- fcc-Cu(111)/bcc-Mo(110) (7 ML)/fcc-Cu(111) junction, listed from the bottom up, matched at 10:8:10 surface cells, strained by up to 1.1%, each crystal's close-packed rows turned from the last one's by 6° then 6°, the two leads aligned: r2SCAN meta-GGA (remark: an idealized interface) interlayer spacing (between the Mo and the upper Cu) 2.26 Å, shortest Mo-Cu distance (between the Mo and the upper Cu) 2.63 Å
- bcc W(110) / Ir2Si-terminated MnP-type IrSi(101) junction, listed from the bottom up, matched at 15:4 surface cells, strained by up to 2.4%, close-packed rows parallel: r2SCAN meta-GGA (remark: an idealized interface; a lower structure may exist) interlayer spacing (between the lower W and the upper IrSi) 2.32 Å, shortest W-Si distance (between the lower W and the upper IrSi) 2.55 Å, shortest W-Ir distance (between the lower W and the upper IrSi) 2.53 Å
- fcc Cu(111) / L12 Al3Sc(111) junction, listed from the bottom up, matched at 16:3 surface cells, strained by up to 0.5%, each crystal's close-packed rows turned from the last one's by 30°: r2SCAN meta-GGA (remark: an idealized interface) interlayer spacing (between the lower Cu and the upper Al3Sc) 2.22 Å, shortest Cu-Al distance (between the lower Cu and the upper Al3Sc) 2.40 Å, shortest Cu-Sc distance (between the lower Cu and the upper Al3Sc) 2.58 Å
- CsCl-type NiAl(110) / one sheet of graphene / CsCl-type NiAl(110) junction, listed from the bottom up, matched at 8:18:8 surface cells, strained by up to 1.4%, close-packed rows parallel, taking the sheet's zigzag rows: r2SCAN+rVV10 (remark: an idealized interface; a lower structure may exist) interlayer spacing (between the lower NiAl and the graphene) 3.63 Å, shortest Al-C distance (between the lower NiAl and the graphene) 3.49 Å, shortest Ni-C distance (between the lower NiAl and the graphene) 3.66 Å
- fcc Cu(111)/NaCl-type TiC(001) (4 atomic layers)/fcc Cu(111) stack, listed from the bottom up, matched at 5:3:5 surface cells, strained by up to 1.8%, each crystal's close-packed rows turned from the last one's by 14° then 14°, the two leads aligned: r2SCAN meta-GGA (remark: an idealized interface) interlayer spacing (between the TiC and the upper Cu) 1.96 Å, shortest C-Cu distance (between the TiC and the upper Cu) 1.93 Å, shortest Ti-Cu distance (between the TiC and the upper Cu) 2.74 Å
- fcc Cu(111) / 4 atomic planes of CsCl-type NiAl(110) / fcc Cu(111) junction, listed from the bottom up, matched at 16:8:16 surface cells, strained by up to 3.3%, each crystal's close-packed rows turned from the last one's by 10° then 10°, the two leads aligned: r2SCAN meta-GGA (remark: an idealized interface) interlayer spacing (between the lower Cu and the NiAl) 2.17 Å, shortest Cu-Al distance (between the lower Cu and the NiAl) 2.37 Å, shortest Cu-Ni distance (between the lower Cu and the NiAl) 2.37 Å
- the fcc Cu(111) / CsCl-type RuSi(110) junction, listed from the bottom up, matched at 20:9 surface cells, strained by up to 1.1%, each crystal's close-packed rows turned from the last one's by 14°: r2SCAN meta-GGA (remark: an idealized interface) interlayer spacing (between the lower Cu and the upper RuSi) 2.25 Å, shortest Cu-Si distance (between the lower Cu and the upper RuSi) 2.32 Å, shortest Cu-Ru distance (between the lower Cu and the upper RuSi) 2.52 Å
- the C11b MoSi2(110) / 11 atomic planes of N-terminated rock-salt TiN(111) / C11b MoSi2(110) junction, listed from the bottom up, matched at 3:7:3 surface cells, strained by up to 0.8%, each crystal's close-packed rows turned from the last one's by 19° then 19°: r2SCAN meta-GGA (remark: an idealized interface) interlayer spacing (between the TiN and the upper MoSi2) 1.66 Å, shortest N-Si distance (between the TiN and the upper MoSi2) 1.82 Å, shortest N-Mo distance (between the TiN and the upper MoSi2) 2.11 Å, shortest Ti-Si distance (between the TiN and the upper MoSi2) 2.98 Å, shortest Ti-Mo distance (between the TiN and the upper MoSi2) 2.80 Å